Al2Pt [Fm-3m], fluorite lattice, stretched by the same strain in all directions in the (111) plane, thickness free to change
functional: DFT (r2SCAN)
relative volume change at 0.8% biaxial strain: 0.8 %
relative volume change at 2% biaxial strain: 1.9 %
relative volume change at 4% biaxial strain: 4.1 %
relative volume change at 6% biaxial strain: 6.4 %

Ru [Fm-3m], sheared along [100] on (001), cell otherwise free to relax
functional: DFT (r2SCAN)
remark: past the first instability in r2SCAN
shear-induced dilatation at 22.8% shear strain: 4.1 %
shear-induced dilatation at 23.6% shear strain: 4.3 %
shear-induced dilatation at 24.5% shear strain: 4.6 %

W [Im-3m], ordered alloy with Ru on 1 of 16 W sites, neutral W15Ru cell of symmetry Pm-3m, in tension along [100], other stresses relaxed
functional: DFT (r2SCAN)
dilatation at 1% applied strain in tension: 0.4 %
dilatation at 2.5% applied strain in tension: 1.1 %
dilatation at 5% applied strain in tension: 2.1 %
dilatation at 7.5% applied strain in tension: 3.0 %
dilatation at 10% applied strain in tension: 3.8 %
dilatation at 12.5% applied strain in tension: 4.3 %

InAs [F-43m], compressive loading in the [100] direction, uniaxial stress state
functional: DFT (r2SCAN)
change in volume when compressed to 12% strain: -3.4 %
change in volume when compressed to 14% strain: -4.0 %
change in volume when compressed to 16% strain: -4.7 %
change in volume when compressed to 18% strain: -5.4 %
change in volume when compressed to 20% strain: -6.2 %
change in volume when compressed to 22% strain: -7.0 %